We ran r²SCAN on Mn dissolved in hafnium(III) nitride [Fm$\bar{3}$m, #225] (chemical potentials bounded by the elemental phases or spontaneous vacancy formation, competing compounds not considered) (remark: this method missed its lab check) and found that its equilibrium activation energy of diffusion by Hf vacancies, from its most stable site (Hf-rich) is 4.58 eV, its equilibrium activation energy of diffusion by N vacancies, from its most stable site (Hf-rich) is 5.20 eV, its equilibrium activation energy of diffusion by Hf vacancies, from its most stable site (N-rich) is 3.70 eV and its equilibrium activation energy of diffusion by N vacancies, from its most stable site (N-rich) is 7.85 eV.

We ran r2SCAN-D4/SMD//B3LYP-D4 on Si–N scission by HF$_{2}$⁻(aq) at Si(OH)$_{2}$-NH in cyclo-Si(OH)$_{2}$NH(SiH$_{2}$NH)$_{2}$ (Si3N4 cluster model) (microsolvated by 3 extra waters, 1 mol/L etchant, associative route) (remark: this method missed its lab check; ωB97M-V's Si-N barriers are far below those from measured etch rates) and found that its Gibbs energy barrier at 25 °C (largest rise from the reactants or any minimum reached first) is 51.3 kJ/mol and its log10 of the Eyring rate per bond in s⁻¹ (25 °C, 1 mol/L of etchant) is 3.8.

We ran HSE on a Mo interstitial in 4H-carborundum (charge-state-specific ground-state geometry) (remark: the spin is unsure; not checked against measurements) and found that its transition level above the valence band top at a hydrostatic volume change of -1.5% (+2/+1) is 0.837 eV, its transition level above the valence band top at a hydrostatic volume change of +1.5% (+2/+1) is 0.833 eV, its transition level above the valence band top at -2% biaxial strain in the (001) plane (+2/+1) is 0.762 eV, its transition level above the valence band top at +2% biaxial strain in the (001) plane (+2/+1) is 0.726 eV, its transition level above the valence band top at -1% strain under uniaxial stress along [100] in the most favourable orientation (+2/+1) is 0.791 eV and its transition level above the valence band top at +1% strain under uniaxial stress along [100] in the most favourable orientation (+2/+1) is 0.825 eV.

We ran ωB97M-V//r2SCAN+rVV10 on the etch reaction ZrF4(s) + 2 iPrOH(g) → ZrF2(OiPr)2(g) + 2 HF(g) of bulk solid phase of ZrF$_{4}$ [C2/c] (remark: only r2SCAN+rVV10 has a lab check's verdict) and found that its overall reaction energy per atom removed is 3.34 eV.

We ran harmonic transition-state theory on optB88-vdW//rev-vdW-DF2 on the reaction of adsorbed Ti(C₂H₅)I₃ with adsorbed H to give adsorbed TiI₃ and adsorbed C₂H₆ on Al-terminated γ-TiAl(110) (remark: the same calculation in rev-vdW-DF2 missed its lab check on barriers; a much lower path may exist) and found that its log10 of the forward rate constant in s⁻¹ (200 °C, per site at unit coverages) is -2.1, its log10 of the forward rate constant in s⁻¹ (300 °C, per site at unit coverages) is 0.6, its log10 of the forward rate constant in s⁻¹ (400 °C, per site at unit coverages) is 2.5 and its log10 of the backward rate constant in s⁻¹ (300 °C, per site at unit coverages) is -1.8.

We ran r2SCAN+rVV10 on the reaction O-Sn(NMe2)3* + H2O → O-Sn(NMe2)2(OH)* + HNMe2 (co-reactant's ligand exchange; following O-H* + Sn(NMe2)4 → O-Sn(NMe2)3* + HNMe2; the grafted Sn is bonded to two O of the surface) on OH-covered a-InGaZnO$_{4}$ with 6.9 OH nm⁻² (surface supercell of 1.16 nm²) (remark: one patch of a glass that a learned potential made) and found that its zero-point correction to the adsorption energy before reaction is 0.12 eV and its zero-point correction to the reaction energy (from the separated reactants to the separated products) is 0.07 eV.

We ran RPBE//r2SCAN+rVV10 on the reaction O-H* + MoO2Cl2 → O-MoO2Cl* + HCl (first ligand exchange) on Si(100)-(2×1):OH,H with one OH and one H per dimer and the OH groups aligned along one side of the row (surface supercell of 1.18 nm²) (remark: r2SCAN+rVV10 missed its lab check on barriers) and found that its activation barrier (from the adsorbed state) is 0.74 eV, its transition-state energy (relative to the separated reactants) is 1.04 eV, its reverse barrier (from the adsorbed products) is 0.29 eV and its overall barrier (largest rise from any state to a later one, desorption included) is 1.04 eV.

When Cu segregated at the Σ3 (111)[1$\bar{1}$0] symmetric tilt grain boundary in fcc Al (solute coverage of one atom per 0.83 nm²) is calculated with RPBE (remark: only its sign in r2SCAN was checked against measurements), the Rice-Wang change in the work of separation per solute atom (negative if embrittling) (solute at its most stable site on either fracture surface) is 0.00 eV.

When the gas-phase ion-pair formation e⁻ + iPrNH2 → CH3CHNH2⁺ + CH3⁻ + e⁻ (parent molecule: isopropylamine) is calculated with CCSD(T)//ωB97X-D3(BJ) (remark: not checked against measurements), the thermochemical threshold energy at 0 K is 9.13 eV.

When the gas-phase EI fragmentation pathway PtCl(CO)$_{2}$ + e⁻ → [PtCl(CO)]⁺ + CO + 2e⁻ is calculated with ωB97M-V//ωB97X-D3(BJ) (remark: not checked against measurements), the thermochemical threshold energy at 0 K is 10.70 eV.

When the gas-phase ion-pair formation e⁻ + Sb(vinyl)Cl2 → SbCl2⁻ + C2H3⁺ + e⁻ is calculated with CCSD(T)//ωB97X-D3(BJ) (remark: not checked against measurements; a ground state's spin is unsure), the thermochemical threshold energy at 0 K is 9.57 eV.

We ran scalar-relativistic r2SCAN on a two-atom system of uncharged Na and Ge in free space (energies in the center-of-mass system, collision at zero impact parameter, lowest state found) (remark: not checked against measurements) and found that its distance of closest approach (at 1 eV) is 1.910 Å, its distance of closest approach (at 3 eV) is 1.740 Å, its distance of closest approach (at 10 eV) is 1.441 Å, its distance of closest approach (at 30 eV) is 1.146 Å, its distance of closest approach (at 100 eV) is 0.880 Å and its distance of closest approach (at 300 eV) is 0.665 Å.

When IrSi growth on Si-terminated IrSi(011) (unit cell with b < a < c) by thermal ALD with sequential pulses of (η5-C5H5)Ir(CO)2 and SiH$_{2}$Cl$_{2}$ (doses: 10 Pa for 2 s then 100 Pa for 10 s, with 5 s purges) is calculated with a mean-field microkinetic model on rev-vdW-DF2 (worse than guessing on published processes) (remark: this model missed its lab check; growth from the precursor alone may be false; the precursor already loosens a ligand as it lands; the model has no sink for the precursor's carbon, so any that stays limits growth; some by-products' volatility is assumed; self-limited growth, with solid C favoured; the amount may depend on the film's assumed reach), the net Ir growth per cycle (400 °C) is 9.2 atoms/nm² and the net Si growth per cycle (400 °C) is 12 atoms/nm².

When an O atom (neighbours Ga at 1.87 Å (which has 3 O), Zn at 2.04 Å (4 O), Zn at 2.04 Å (4 O), Zn at 2.14 Å (4 O); 3.43 Å from the defect) at an O vacancy (charge +1; the missing O was bonded to 1 Ga and 3 Zn; nearest metals Ga at 1.7 Å, Zn at 1.8 Å, Zn at 2.8 Å, Zn at 2.8 Å and Zn at 3.1 Å) in amorphous Ga-Zn-O with Ga:Zn = 1:5 is calculated with HSE06 on r2SCAN geometries (remark: not checked against measurements; a learned potential made the glass; this form is never the stable one in HSE06), the isotropic ¹⁷O hyperfine coupling is -37.0 MHz, the principal ¹⁷O hyperfine value (smallest in size) is -26.2 MHz, the principal ¹⁷O hyperfine value (middle in size) is -26.5 MHz and the principal ¹⁷O hyperfine value (largest in size) is -58.3 MHz.

We ran r2SCAN+rVV10 on an F atom (bonded to B, and to Hf of the surface; one of 2 alike) of intact adsorbed BF3 on hydroxylated monoclinic HfO$_{2}$ ($\bar{1}$11) facet with 2.3 terminal OH and 2.3 μ-OH groups per nm² (coverage 0.76 × 10¹⁴ cm⁻²) and found that its bond length F-B is 1.45 Å, its bond length F-Hf (to the surface) is 2.30 Å and its height above the adsorbate-free surface's top heavy atom is 0.4 Å.

When the reaction MoF6 → MoF5* + F* at a full inhibitor layer of ethanol (bound by EtOH + OH* → C2H5O* + H2O; 3.4 per nm²), less one molecule per cell, on amorphous SiO$_{2}$ film surface with an areal OH density of 4.1/nm² (1.45 nm² slab cell, gas phase at 10 Pa) is calculated with transition-state theory on r2SCAN+rVV10 (remark: not checked against measurements; a product has no bond to the surface, and might desorb; one patch of a glass that a learned potential made; the product can fall back, so it assumes a further step that takes 1 s; the slab has a lower form; with estimated vibrations), the log10 of the net rate per site in s⁻¹, ignoring competing reactions (250 °C) is -6.1, the log10 of the net rate per site in s⁻¹, ignoring competing reactions (400 °C) is -7.7 and the log10 of the net rate per site in s⁻¹, ignoring competing reactions (550 °C) is -8.8.

When an O atom (neighbours Ga at 1.82 Å (which has 3 O), In at 2.12 Å (5 O), In at 2.24 Å (6 O); 2.9 Å from the defect) at an O vacancy (charge +1; the missing O was bonded to 1 In and 2 Ga; nearest metals Ga at 1.8 Å, Ga at 2.1 Å, In at 2.6 Å, Ga at 3.3 Å and Zn at 3.6 Å) in amorphous mixed oxide of indium, gallium and zinc in the atomic proportions 3:2:1 is calculated with r²SCAN (remark: not checked against measurements; a learned potential made the glass; it may ionize in a larger cell; this form is never the stable one in HSE06), the isotropic ¹⁷O hyperfine coupling is -56.1 MHz, the principal ¹⁷O hyperfine value (smallest in size) is -44.3 MHz, the principal ¹⁷O hyperfine value (middle in size) is -45.2 MHz and the principal ¹⁷O hyperfine value (largest in size) is -79.0 MHz.

We ran B2GP-PLYP-D3(BJ)//ωB97X-D3(BJ) on the gas-phase dissociation Ge2H6 → GeH2(GeH3) + H (remark: not checked against measurements) and found that its bond dissociation energy at 0 K is 3.42 eV.

When the reaction Hf(NMe2)4 → C8H23HfN4* + H* (by C-H scission; Hf(NMe2)4 = tetrakis(dimethylamido)hafnium) at a full inhibitor layer of ethanol (bound by EtOH → C2H5O* + ½ H2; 5.7 per nm²), less one molecule per cell, on pristine Ru(0001) (1.57 nm² slab cell, gas phase at 10 Pa) is calculated with transition-state theory on r2SCAN+rVV10 (remark: not checked against measurements; an unconfirmed saddle; assumes that the H is carried off; the inhibitors move aside, over an unknown barrier; with estimated vibrations), the log10 of the net rate per site in s⁻¹, ignoring competing reactions (150 °C) is -4.8, the log10 of the net rate per site in s⁻¹, ignoring competing reactions (250 °C) is -5.1 and the log10 of the net rate per site in s⁻¹, ignoring competing reactions (350 °C) is -5.4.

When H$_{2}$O on Cu(111) is calculated with rev-vdW-DF2, the zero-point energy change on adsorption is 0.06 eV, the net Bader charge on the adsorbate is 0.01 e, the work function change on adsorption (one adsorbate per 0.9 nm²) is -0.50 eV and the highest harmonic wavenumber of the adsorbate is 3679 cm-1.

We ran scalar-relativistic LDA on a two-atom system of uncharged Cr and Hf in free space (lowest-energy electronic solution found, vs. two non-interacting atoms) (remark: not checked against measurements) and found that its interaction energy (0.3 Å apart) is 9558.3 eV, its interaction energy (0.35 Å apart) is 6351.0 eV, its interaction energy (0.4 Å apart) is 4305.5 eV, its interaction energy (0.45 Å apart) is 2983.1 eV, its interaction energy (0.5 Å apart) is 2121.3 eV and its interaction energy (0.6 Å apart) is 1140.2 eV.

We ran rev-vdW-DF2//r2SCAN+rVV10 on the reaction H(g) → H(surface) on initially unpassivated platinum (111) surface with hydrogen adsorbed to an areal density of 1.2 atoms/nm² (cell area 0.80 nm²) (remark: r2SCAN+rVV10 missed its lab check; r2SCAN+rVV10's magnetism here may be an artefact) and found that its mean reaction energy (from zero up to this coverage) is -2.94 eV.

When PH* dissociation to H* and P* on Ru/Si-terminated RuSi(110) (CsCl structure) is calculated with harmonic transition-state theory on optB88-vdW//rev-vdW-DF2 (remark: the same calculation in rev-vdW-DF2 missed its lab check on barriers), the log10 of the forward rate constant in s⁻¹ (200 °C) is 13.0, the log10 of the forward rate constant in s⁻¹ (300 °C) is 13.1, the log10 of the forward rate constant in s⁻¹ (400 °C) is 13.1 and the log10 of the backward rate constant in s⁻¹ (300 °C, per site at unit coverages) is 11.4.

When SiH$_{2}$ on W(110) is calculated with optB88-vdW//rev-vdW-DF2 (remark: the same calculation in rev-vdW-DF2 missed its lab check), the formation energy (against SiH4(g) and H2(g)) is -1.79 eV.